Simulation summary

crystal & space group & system & functional & calculated band gap E$_g$ [eV] \\
\hline
cubic perovskite BaNbO$_3$ & No. 221 & - & hybrid DFT (HSE06) & 0.00 \\
Ca$_2$Pd$_3$Sb$_2$ (100) surface & No. 12 & 5.0 Å thin film & HISS & 0.00 \\